Compound	Symmetry	Case	Method	Remark	Result	experimental value
orthorhombic Y2MgGe2	Cmmm	-	r2SCAN meta-GGA	-	calculated band gap 0.0 eV	-
Pt3In2Sb	Cmcm	-	r2SCAN+rVV10	-	density 12.90 g/cm³; energy above competing phases -17 meV/atom; cohesive energy 5.00 eV/atom; states at Fermi level 0.37 per eV per atom	-
Ti3Cu3O	Fd-3m	-	r2SCAN meta-GGA	-	formation energy -0.9 eV per atom	-
hexagonal FeBi	P63/mmc	-	r2SCAN meta-GGA	-	formation energy 0.4 eV per atom	-
rhombohedral LiTaTeO6	R3	-	r2SCAN meta-GGA	-	net magnetic moment 0.0 μB per atom	-
monoclinic Ta2WTe6	C2/m	-	r2SCAN+rVV10	-	formation energy -0.3 eV per atom	-
tetragonal MnNi15Zn4	P4/mmm	double counting: fixed, kelvin: 600	r2SCAN+DMFT at 600 K with a fixed double counting	-	magnetic ions' share of the states at the poorer edge of the gap by DMFT, taken as 0 if there is no gap or a wide band sets it 0.00 %	-
Dy3NTe3	P21/c	-	r2SCAN+rVV10	-	formation energy -1.8 eV per atom	-
tetragonal HfSiP(001) slab	P4/nmm	-	r2SCAN+rVV10	-	work function 5.2 eV	-
chalcopyrite BeSiAs2	I-42d	-	HSEsol	-	formation energy -0.3 eV per atom	-
Ta4AlC3	P63/mmc	interstitial B	r2SCAN meta-GGA	with one C atom pushed out of its site, with the framework broken	binding energy of one added B atom -1.42 eV	-
orthorhombic-I hafnia	Pbca	-	r2SCAN meta-GGA	-	calculated band gap 4.8 eV	HfO2 (amorphous): band gap = 5.7 eV (electron energy loss spectroscopy)
tetragonal CaGeSe2	P4/mmm	-	r2SCAN+rVV10	-	density 4.68 g/cm³; cohesive energy 4.14 eV/atom	-
Na2SiAs2	Ibam	-	rev-vdW-DF2	-	net magnetic moment 0.0 μB per atom	-
orthorhombic Sc4Bi3Te	Cmmm	B_i center	r2SCAN+rVV10	sensitive to the k-mesh	binding energy of one added B atom -2.35 eV	-
orthorhombic ZrFeSi	Pnma	-	r2SCAN meta-GGA	-	density 6.29 g/cm³; energy above competing phases -41 meV/atom; cohesive energy 5.71 eV/atom; states at Fermi level 0.25 per eV per atom	-
tetragonal ordered Rb0.75Li0.25O2(112) slab	I4/mmm	-	r2SCAN meta-GGA	-	ionization potential 4.2 eV	-
monoclinic AgCr5S8	P21/m	-	r2SCAN meta-GGA	the magnetic order is undecided	largest atomic moment 2.68 μB; magnetisation 0.00 T; lead of parallel spins over the best other order -19 meV per magnetic atom	-
tetragonal Hf3Si2	P4/mbm	-	r2SCAN meta-GGA	-	shear modulus 105 GPa; Young's modulus 256 GPa	-
orthorhombic CuGeAsSe	Pca21	-	r2SCAN+rVV10	-	density 5.61 g/cm³; energy above competing phases 7 meV/atom; cohesive energy 3.66 eV/atom	-
tetragonal ordered Mg0.2Cd0.8S	I-4	Vac_Cd⁰ center, cadmium chemical potential at its upper limit	r2SCAN+rVV10	-	formation energy 4.4 eV	-
LaBiO4	C2/c	interstitial Br	the study of a defect (r2SCAN, against HSE06's band edges)	-	defect's formation energy in mid-gap, under the growth that favours it 3.01 eV; interstitial's formation energy in mid-gap, from its element 1.93 eV	-
wurtz-stannite Cu2MgSiS4	-	face: (0 1 0), atoms: as cut	a search for surface states (r2SCAN+rVV10)	-	calculated part of the gap that surface states fill 0.23 eV; calculated reach of filled surface states into the gap 0.00 eV; calculated reach of empty surface states into the gap 0.23 eV	-
orthorhombic Ir6ZnGa5	Immm	-	r2SCAN meta-GGA	-	density 15.78 g/cm³; energy above competing phases -4 meV/atom; cohesive energy 5.32 eV/atom; states at Fermi level 0.15 per eV per atom	-
orthorhombic V20PdSi4C7(021) slab	Cmm2	-	r2SCAN meta-GGA	-	surface energy 2.5 J/m²	-
RbLa2Se3	P63/mmc	-	r2SCAN meta-GGA	-	formation energy -2.1 eV per atom	-
KMgAs	P4/nmm	(001) surface, sites: 1	the study of adsorption in the RPA (on RPBE's orbitals and r2SCAN+rVV10's structures)	-	adsorption energy of CO in the RPA 0.02 eV; adsorption energy of H2O in the RPA -0.63 eV; adsorption energy of CO less that of H2O in the RPA 0.66 eV	-
rhombohedral Bi3ScO6	R-3	-	r2SCAN meta-GGA	-	electronic permittivity by r2SCAN 5.65	-
orthorhombic CsTlF4	Pbcm	-	r2SCAN meta-GGA	-	density 5.78 g/cm³; energy above competing phases -4 meV/atom; cohesive energy 3.46 eV/atom	CsTlF4 (Pca21): density = 5.86 g/cm³ (X-ray)
cubic Fe2MoAl	Fm-3m	-	r2SCAN meta-GGA	-	mean energy of a set of vacancies 1.61 eV	-
tetragonal ZnBeSe2(110) slab	I-42d	-	RPBE	-	adsorption energy of H by RPBE 1.71 eV	-
tetragonal ZrNbSn	I4/mmm	-	DFT (PBEsol)	-	shear modulus 43 GPa; Young's modulus 117 GPa	-